Simulation summary

According to r2SCAN, the recoil ejection of HfBr2 from the surface of reconstructed clean m-HfO<sub>2</sub>(001) surface, subsequently with O exchanged for 2 Br (2.8 per nm²) (kick along the outward normal to the group HfBr2 as a whole with ligands that it shared with its neighbours, which has 3 Hf-O and 2 Br-Hf bonds to the surface and whose Hf lies 2.47 Å below the highest atom, 1.06 nm² cell at 0 K) has a mean length of its Hf-O bonds to the surface (before the kick) of 1.99 Å, a mean length of its Br-Hf bonds to the surface (before the kick) of 3.00 Å, a mean Hf-Br bond length within the group (before the kick) of 2.62 Å, a total Bader charge of the group (before the kick) of 1.18 e, a Bader charge of the kicked Hf (before the kick) of 2.44 e and a mean Bader charge of the Hf bonded to it (before the kick) of 2.55 e.